Calculated properties

According to HSE06, trigonal HfRb2F6 (space group P-3m1) has a calculated smallest valence-to-conduction band gap at the same k-point of 9.615 eV.
At the SevenNet-l3i5 (machine-learned potential) level, orthorhombic Cd2BeO3 (space group Cmc21) shows a cell volume per atom of 12.5 Å³/atom.
According to HSE06, a Pb substitutional on Si (9-fold site) in trigonal Pt2Si (space group P31m) (1 in 9) has an electronic density of states near the Fermi level (within about 0.4 eV) of 0.141 states/eV per atom.
At the r2SCAN level, Ag2SnTiS4 (space group Pmn21) (remark: doubtful) shows an electron effective mass m* of 1.20 m0.
According to BEEF-vdW, a tetragonal RhTiBaP2(100) slab (space group I-4m2) (3.9 Å film) (remark: doubtful: it includes the strain energy of another functional's geometry) has a specific surface energy of 1.17 J/m².
At the vdW-DF2 level, a sheet of YHSe2 (space group P21/m) (2 layers) shows a cleavage energy of 0.25 J/m².
At the vdW-DF-cx level, MoReS3Te (space group Pmn21) (remark: doubtful: it includes the strain energy of another functional's geometry) shows a formation enthalpy of -0.59 eV atom⁻¹.
According to HSEsol, a neutral Fe-on-Si antisite defect in orthorhombic FeTiSi (space group Pnma) (24-atom cell) has an electronic density of states near the Fermi level (within about 0.4 eV) of 0.213 states/eV per atom.
According to PBEsol, an orthorhombic VTi2WO8(100) slab (space group Cmmm) (9.8 Å film) (remark: not the ground state) has an electronic density of states near the Fermi level (within about 0.2 eV) of 0.322 states/eV per atom, a spin polarization near E_F of 49.18 % and a maximum local spin moment of 1.561 μ_B.
At the SevenNet-l3i5 (machine-learned potential) level, a Fe substitutional on Ru in hexagonal Co3Ru3MoW (space group P-6m2) (1 in 9) shows an energy of substitution of 0.20 eV.
At the LDA level, a (110) film of TiV5 (about 14 Å thick ({211} on the underlying cubic axes), with Nb for the outermost V) shows an electronic density of states near the Fermi level (within about 0.2 eV) of 1.443 states/eV per atom.
According to mBEEF, tetragonal ordered SnTe0.5Se0.5 (space group P4/mmm) (remark: doubtful: the cell and its end members may not have kept one structure) has a mixing energy relative to SnTe and SnSe in the Fm-3m structure of 30.14 meV atom⁻¹.
According to r2SCAN, a monoclinic Ag2GeS3(001) slab (space group P21/c) (11.7 Å film) has an ionization potential (IP) of 5.72 eV.
According to HSE06, SrInBF6 (space group P1) has an electron effective mass m* of 0.85 m0.
At the HSE06 level, VO2 (space group Cmcm) shows a magnetic moment of 0.33 μB per atom.
At the HISS level, the neutral S vacancy in a sheet of ordered GaTe0.5S0.5 (48-atom cell) (remark: doubtful) shows an EA of 3.98 eV.
At the HSE06 level, a Mg substitutional on Mn in tetragonal AlMn2 (space group I4/mmm) (1 in 18) (remark: doubtful: the k-mesh, or the interpolation on it, may be too coarse) shows an electronic density of states near the Fermi level (within about 0.4 eV) of 0.509 states/eV per atom.
According to r2SCAN, a Ge substitutional on Te in sphalerite ZnTe (1 in 16) (remark: doubtful: the moment doesn't fit the electron count, so bands are partly filled on this k-mesh) has a total magnetic moment per cell of 0.889 μ_B and a maximum local spin moment of 0.179 μ_B.
According to r2SCAN+SOC, a tetragonal UK2O4(001) slab (space group I4/mmm) (13.2 Å film) (remark: doubtful: it includes the strain energy of another functional's geometry) has a specific surface energy of 0.23 J/m².
According to PBEsol, a neutral P-on-Al antisite defect (site 2 of 6) in trigonal Al3NP2 (space group P3m1) (36-atom cell) has a calculated max. energy gap near E_F of 0.336 eV and a calculated highest occupied to lowest unoccupied eigenvalue gap of 0.336 eV.
According to r2SCAN, a tetragonal GaCaBa(101) slab (space group P4/nmm) (12.9 Å film) has a work function φ of 2.38 eV.
According to PET-MAD-S 1.6 (machine-learned potential), In substituting for Sn in Ag2CuSnS4 (space group I-4) (1 in 4) has an energy of substitution of 0.10 eV.
According to r2SCAN, a hexagonal RuTiP(10-10) slab (space group P-62m) (21.5 Å film) has an electronic density of states near the Fermi level (within about 0.2 eV) of 0.677 states/eV per atom.
According to LDA, the neutral Ti vacancy (site 2 of 2) in rhombohedral SnTi4Te8 (space group R-3m) (26-atom cell, from the pure elements) (remark: doubtful: it includes the strain energy of another functional's geometry) has a formation energy E_f of 3.08 eV.